Within AM05, Tl2MnF6 in P-3m1 is found to have a total magnetic moment per atom of 0.33 μB per atom.
NbCo3Zn2 in P4/mmm was studied in r2SCAN meta-GGA, where its total magnetic moment per atom equals 0.67 μB per atom.
the Co-Pt compound CoPt4 in I4/mmm (spins alternating (110) planes) was studied in r2SCAN meta-GGA, where its total magnetic moment per atom equals 0.00 μB per atom.
Within DFT-LDA, FeCo2PtN (iron cobalt platinum nitride) in P4/mmm (at 3 GPa) is found to have a total magnetic moment per atom of 1.14 μB per atom.
DyInSe2 (dysprosium indium selenide) in R-3m was studied in r2SCAN meta-GGA, where its total magnetic moment per atom equals 1.20 μB per atom.
Within r2SCAN meta-GGA, Li2YbGdF8 in I-4 (remark: 4f moments left out) is found to have a total magnetic moment per atom of 0.58 μB per atom.
Within DFT-LDA, CrAg3 in Pm-3m is found to have a total magnetic moment per atom of 1.10 μB per atom.
Within SOGGA11, Chevrel-phase Mo6S8U (+3% biaxial strain in the (10-10) plane, other dimensions held) is found to have a total magnetic moment per atom of 0.13 μB per atom.